compound	case	method	remark	result
InP(110) slab, initially bare, with Br surface coverage of 1.4 atoms per square nanometre	removal of one surface atom as InBr(g), cell area 1.47 nm²	RPBE//r²SCAN+rVV10	not checked against measurements; an upper bound	E_rem, lowest value among the sites found, any ligands sourced from the surface 1.44 eV
B1 MgO	O vacancy adjacent to substitutional Ga on the Mg site (VO–GaMg), charge 0, spin 1/2, about C4v symmetry, nucleus: O with 5 Mg at 2.09 to 2.10 Å and 1 Ga at 2.34 Å, 2.34 Å from the atom with the most spin	HSE06	-	¹⁷O HFC principal value Aii (lowest in magnitude) -56.2 MHz; ¹⁷O A-tensor eigenvalue of intermediate magnitude -56.2 MHz; oxygen-17 hyperfine interaction tensor eigenvalue farthest from zero -75.6 MHz; core spin-polarisation contribution to A_iso(¹⁷O) 4.25 MHz